Simulation summary

We ran DFT-r2SCAN on neutral antisite Ge on the Pt sublattice in a sheet of Ge$_{2}$PtS$_{2}$Te$_{2}$ (supercell size: 35 atoms) and found that its ionization potential is 5.94 eV.

We ran DFT-r2SCAN on tetragonal TiRu$_{2}$Pt$_{2}$Al$_{3}$ (space group P4mm) and found that its density of states within about 0.4 eV of the Fermi level is 0.304 states/eV per atom.